When wolframite-type TaScO<sub>4</sub> [P2/c, No. 13] is calculated with PBEsol, the mean atomic volume is 12 A^3/atom. We ran PBEsol on a neutral H interstitial in NbO [Pm-3m] (24-atom cell) and found that its electronic density of states near the Fermi level (within about 0.4 eV) is 0.371 states/eV per atom. We ran PBE+D3(BJ) on a sheet of Zr<sub>2</sub>Se<sub>3</sub>S [Cm, No. 8] (2-layer slab) and found that its energy of cleavage is 0.5 J m⁻². When a zinc-blende SiGe(110) slab [F-43m, No. 216] (d<sub>slab</sub> = 6.0 Å, hydrogen termination) is calculated with PW91, the ionization energy is 4.7 eV.